Computed values

cubic ZnSe (100)/tetragonal MgGeP2 (001) heterostructure by r2SCAN+rVV10 with dielectric-dependent hybrid r2SCAN band edges (remark: not checked against measurements) => valence band discontinuity ΔE_v (positive if higher in the film) -0.02 eV, conduction band discontinuity ΔE_c (positive if higher in the film) 0.46 eV
Pb0.5Ba0.5TiO3–LaScO3 heterointerface on a (001) Pb0.5Ba0.5TiO3 substrate by a dielectric-dependent hybrid with spin–orbit coupling (remark: this method failed a lab check: barrier for electrons) => conduction band discontinuity ΔE_c (positive if higher in the second layer) 2.873 eV
IrGe/GaN (10-10) stack by r2SCAN with HSE06 band edges (remark: this method failed its lab check) => n-type barrier height 0.94 eV, p-type barrier height 2.21 eV
S substituting for Si at the PtSi(110)/Si(111) interface, 1.3·10¹⁴ at./cm² by HSE06 hybrid DFT (remark: another sort of site lies lower; an idealized interface; the same calculation in r2SCAN failed its lab check) => Schottky barrier height for electrons 0.48 eV, p-type SBH 0.67 eV
P-4m2 AlInP2(112) [zincblende (110)] on Fd-3m MgAl2O4(110) by r2SCAN+rVV10 with HSE06 band edges => valence band discontinuity ΔE_v (positive if higher in the film) 3.30 eV, conduction band discontinuity ΔE_c (positive if higher in the film) -1.78 eV
a-Zr0.9Dy0.1O1.95/GaN interface by r2SCAN with hybrid band edges (remark: a learned potential made the glass; 4f levels left out) => valence band discontinuity (hole barrier) 1.087 eV
HfIr3/Si (110) stack by r2SCAN with HSE06 band edges (remark: this method failed its lab check) => n-type barrier height 0.46 eV, p-type barrier height 0.66 eV
tetragonal HfO2 (001)/cubic Ge (100) heterostructure by r2SCAN+rVV10 with HSE06 band edges => valence band discontinuity ΔE_v (positive if higher in the film) -4.65 eV, conduction band discontinuity ΔE_c (positive if higher in the film) 0.98 eV; vs experimental value: the interface of Ge with HfO2: valence band offset = 3 eV (Ge's edge is the higher, MOCVD film, internal photoemission), conduction band offset = 2 eV (HfO2's edge is the higher, film, MOCVD oxide, internal photoemission)
I41/amd Sn(101) on P6322 BaAl2O4(0001) by r2SCAN+rVV10 => closest atomic contact across the interface 2.13 Å, interface dipole (ID) 2.96 eV
Zr3Cu4Si2/c-BN (001) stack by r2SCAN with HSE06 band edges (remark: this method failed its lab check) => n-type barrier height 3.24 eV, p-type barrier height 2.54 eV
cubic ScF3 (110)/tetragonal InGaP2 (100) [zincblende (110)] heterostructure by r2SCAN+rVV10 with HSE06 band edges => valence band discontinuity ΔE_v (positive if higher in the film) -5.69 eV, conduction band discontinuity ΔE_c (positive if higher in the film) 1.33 eV
Nb6C5/4H-SiC (0001) stack by r2SCAN meta-GGA => interfacial energy γ 1.52 J m-2